Computed values

Task: estimate the SCAN+rVV10 result for Ca2ScNbO6 (Fm-3m, No. 225).
Answer: electron effective mass 0.60 mₑ

Q: What does r2SCAN give for Li6UO6 (R-3m, No. 166) (biaxially strained by +3% in the (0001) plane)?
A: The theoretical lowest direct bandgap is 2.363 eV.